First-principles data

When a neutral Zr-on-S antisite (site 1 of 2) in ZrS2I2 (space group C2/m) (30-atom cell) is calculated with r²SCAN+D3(BJ), the net magnetic moment of the simulation cell (spin only) is 2 μ_B and the largest single-site spin moment (m_max) is 0.904 μ_B. When the neutral Te self-interstitial (Te_i) in Cd3ZnSTe3 (space group R3m, rhombohedral) (32-atom host supercell, chemical potentials taken from the elemental phases) is calculated with r²SCAN+D3(BJ)-ATM+SOC (remark: doubtful: it includes the strain energy of another functional's geometry), the formation enthalpy is 1.50 eV. We ran hybrid DFT (HSE06) on neutral Ge on the Si site (GeSi) in LaIrGe2Si (space group I4mm, tetragonal) (25-atom simulation cell) and found that its density of states within about 0.4 eV of the Fermi energy is 0.256 states/eV per atom. We ran HISS on LaPtGa3(100) surface (space group I4mm, tetragonal) (film 8.7 angstroms in thickness) (remark: doubtful: it includes the strain energy of another functional's geometry) and found that its surface energy σ is 1.28 J/m^2. We ran r²SCAN+rVV10 on the (001) surface of Sc6Rh5Ge (space group Immm) (13.7 Å film) and found that its electron work function is 3.88 eV. When Ta2Te3 (space group P2_1/m, monoclinic) is calculated with r²SCAN+D3(BJ), the unit-cell parameter a is 7.592 angstrom, the cell length b is 3.585 angstrom, the unit cell dimension c is 10.26 angstrom, the density ρ is 9.521 g cm⁻³, the ⟨dNN⟩ is 2.764 angstrom and the lattice parameter β (conventional cell) is 111.5 deg. When Be on the Si site (BeSi) in beta-cristobalite silicon(IV) oxide (space group I-42d, tetragonal) (1-in-16 replacement) is calculated with DFT-PBEsol, the ΔE_sub is 6.43 eV. We ran vdW-DF-cx on a nanosheet of KOsOBr4 (space group C2/m, monoclinic) (2L) (remark: doubtful) and found that its energy of cleavage is 0.35 J/m^2. We ran DFT (r2SCAN) on Nb2CuSi2(010) surface (space group Immm, orthorhombic) (film 12.9 angstroms in thickness) and found that its surface energy σ is 2.24 J/m^2. We ran r²SCAN+rVV10 on Ga substituting for Si in Lu2GeSiO7 (space group Cm) (1 in 4) and found that its net magnetic moment of the simulation cell (spin only) is 1 μ_B and its largest single-site spin moment (m_max) is 0.615 μ_B. When the (110) surface of NbPt2 (space group I4/mmm) (4.8 Å film) is calculated with hybrid DFT (HSE06) (remark: doubtful: it includes the strain energy of another functional's geometry), the surface energy σ is 1.87 J/m^2. We ran DFT (LDA) on Ir3Zn2Ga(010) surface (space group Cmmm, orthorhombic) (film 19.1 angstroms in thickness) and found that its electron work function is 5.24 eV.